{"formula": "Cu8Ru", "sg": "I4/mmm", "xc": "PBEsol", "lowest optical-branch frequency at the BZ center (negative for an imaginary mode) [cm-1]": 143.3}